- isolated TiO₂(100) slab of 8 cation layers cleaved from bulk anatase (I41/amd), 2×1 supercell, 10 H₂O adsorbed on each surface per 72 Å² cell: PBEsol on r2SCAN+rVV10 geometries (remark: the same calculation in r2SCAN+rVV10 missed its lab check) surface energy (mean of both faces, relative to the crystal and free H2O at 0 K) -1.07 J/m2, energy change from the bare film (per H2O taken up, negative if favorable) -0.790 eV
- slab model of the tetragonal ZrO₂ (001) surface (P42/nmc, free-standing, 6 cation layers), indexed using lattice constants 3.6 × 3.6 × 5.2 Å, double-sided O adsorption as peroxo species, +1 O per face per lateral cell of 26 Å²: one-shot HSE06 on r2SCAN+rVV10 orbitals and geometries (remark: not checked against measurements) surface energy (mean of both faces, relative to the crystal and free O2 at 0 K) 1.41 J/m2, energy relative to the bulk monoclinic (P21/c) phase and free O2 at 0 K 474.9 meV per cation, energy of the crystal that it was cut from relative to the bulk monoclinic (P21/c) phase 96.6 meV per cation, energy change from the bare film (per O added as a peroxide, taking up O2, negative if favorable) 0.222 eV, change in ionisation energy from the bare film (from the bulk band edge, mean of both faces) 0.08 eV
- a free-standing (100) film of 6 cation layers cut from β (C2/m) Ga2O3, indexed on a 12.2 × 3.0 × 5.8 Å cell, 2×1 cell, with 2 HCl taken up on each face per 35 Å² cell: PBEsol on r2SCAN+rVV10 geometries (remark: not checked against measurements) surface energy (mean of both faces, relative to the crystal and free HCl at 0 K) -0.13 J/m2, energy relative to the bulk β (C2/m) phase and free HCl at 0 K -24.7 meV per cation, energy change from the bare film (per HCl taken up, negative if favorable) -0.799 eV
- NbAl3 [I4/mmm], (211) surface, outer planes as cut: Nb/Al/Al/Al at depths of 0.0/0.4/0.8/1.3 Å, axes: 3.8 × 3.8 × 8.6 Å: r2SCAN+rVV10//rev-vdW-DF2 (remark: not checked against measurements) surface energy (at mid-range chemical potentials) 2.88 J/m2
- slab model of the tetragonal Hf₀.₅Zr₀.₅O₂ (101) surface (P42/nmc, free-standing, 5 cation layers), indices based on a 3.6 × 3.6 × 5.2 Å unit cell, alternating Hf/Zr layers, 4 extra O (peroxo) per 45 Å² on each side: PBEsol on r2SCAN+rVV10 geometries (remark: not checked against measurements; it may have no barrier to the lower form; only metastable) surface energy (mean of both faces, relative to the crystal and free O2 at 0 K) 1.80 J/m2, energy relative to the bulk monoclinic (P21/c) phase and free O2 at 0 K 613.8 meV per cation, energy change from the bare film (per O added as a peroxide, taking up O2, negative if favorable) 0.412 eV, magnitude of the difference between its faces' vacuum levels 0.42 eV
- Al3Ta [I4/mmm], (103) surface, outer planes as cut: Al/Al/Ta/Al at depths of 0.0/0.6/1.1/1.7 Å, axes: 3.8 × 3.8 × 8.6 Å: r2SCAN+rVV10//rev-vdW-DF2 (remark: not checked against measurements) surface energy (at mid-range chemical potentials) 2.38 J/m2
- a free-standing (010) film of 12 cation layers cut from monoclinic (P21/c) HfO2, bare: r2SCAN on r2SCAN+rVV10 geometries (remark: not checked against measurements) surface energy (mean of both faces) 1.59 J/m2, energy relative to the bulk monoclinic (P21/c) phase 217.4 meV per cation, magnitude of the difference between its faces' vacuum levels 0.00 eV
- free-standing SnO₂ in the rutile structure (P42/mnm, (001) slab, thickness = 8 cation layers), uncovered surfaces: one-shot HSE06 on r2SCAN+rVV10 orbitals and geometries (remark: not checked against measurements) surface energy (mean of both faces) 2.04 J/m2, energy relative to the bulk rutile (P42/mnm) phase 717.8 meV per cation
- a free-standing (01-12) film of 8 cation layers cut from α (corundum, R-3c) Al2O3, indexed on a 4.8 × 4.8 × 13.0 Å cell, with 2 HF taken up on each face per 24 Å² cell: r2SCAN on r2SCAN+rVV10 geometries (remark: not checked against measurements) surface energy (mean of both faces, relative to the crystal and free HF at 0 K) -0.86 J/m2, energy relative to the bulk α (corundum, R-3c) phase and free HF at 0 K -163.4 meV per cation, energy change from the bare film (per HF taken up, negative if favorable) -2.136 eV
- Cu [Fm-3m], (701) surface, unreconstructed, vicinal to (100): RPBE on rescaled PBEsol geometries (remark: not checked against measurements) surface energy 1.29 J/m2; vs measured: Cu (Fm-3m): mean surface energy = 1.725 J/m²
- Rh(501) [Fm3̄m, no. 225], stepped surface with (100) terraces, unreconstructed: r2SCAN+rVV10 on rescaled PBEsol geometries (remark: not checked against measurements) surface energy 3.15 J/m2
- Ni₂Si(100) [Pnma, no. 62], outer planes as cut: Ni/Ni/Ni/Si at depths of 0.0/0.4/1.1/1.3 Å, axes: 5.0 × 3.7 × 7.0 Å: optB88-vdW//rev-vdW-DF2 (remark: not checked against measurements) surface energy (at mid-range chemical potentials) 2.04 J/m2
- CuAl(201) [C2/m, no. 12], outer planes as cut: Al/Al/AlCu/Cu3 at depths of 0.0/0.7/0.8/1.5 Å, axes: 12.1 × 4.1 × 6.9 Å: rev-vdW-DF2 (remark: not checked against measurements) surface energy (at mid-range chemical potentials) 1.53 J/m2, surface energy (Al-poor limit) 1.54 J/m2, surface energy (Al-rich limit) 1.51 J/m2
- a free-standing (110) film of 4 cation layers cut from rutile (P42/mnm) GeO2, bare: r2SCAN on r2SCAN+rVV10 geometries (remark: not checked against measurements) surface energy (mean of both faces) 1.16 J/m2, energy relative to the bulk rutile (P42/mnm) phase 323.3 meV per cation, magnitude of the difference between its faces' vacuum levels 0.00 eV
- a free-standing (110) film of 5 cation layers cut from rock salt (Fm-3m) GaN, bare: LDA on r2SCAN+rVV10 geometries (remark: not checked against measurements; unsure, as the film's gap is nearly or fully closed in r2SCAN+rVV10; it may have no barrier to the lower form; only metastable) surface energy (mean of both faces) 2.23 J/m2, energy relative to the bulk wurtzite (P63mc) phase 1572.7 meV per cation, magnitude of the difference between its faces' vacuum levels 0.01 eV
- a free-standing (11-20) film of 8 cation layers cut from hexagonal (P-3m1) La2O3, indexed on a 3.9 × 3.9 × 6.1 Å cell, bare: PBEsol on r2SCAN+rVV10 geometries (remark: not checked against measurements) surface energy (mean of both faces) 1.07 J/m2, energy relative to the bulk hexagonal (P-3m1) phase 346.0 meV per cation, magnitude of the difference between its faces' vacuum levels 0.01 eV
- NiSi₂(111) [Fm3̄m, no. 225], outer planes as cut: Si/Ni/Si/Si at depths of 0.0/0.8/1.6/3.1 Å: RPBE//rev-vdW-DF2 (remark: not checked against measurements) surface energy 0.88 J/m2
- a free-standing (100) film of 8 cation layers cut from rock salt (Fm-3m) MgO, 2×2 cell, with 2 × (O replaced by 2 F) on each face per 35 Å² cell: one-shot HSE06 on r2SCAN+rVV10 orbitals and geometries (remark: not checked against measurements) surface energy (mean of both faces, relative to the crystal and free HF and H2O at 0 K) -0.62 J/m2, energy relative to the bulk rock salt (Fm-3m) phase and free HF and H2O at 0 K -84.6 meV per cation, energy change from the bare film (per O replaced by 2 F, taking up HF and giving off H2O, negative if favorable) -1.749 eV, change in ionisation energy from the bare film (from the bulk band edge, mean of both faces) 1.04 eV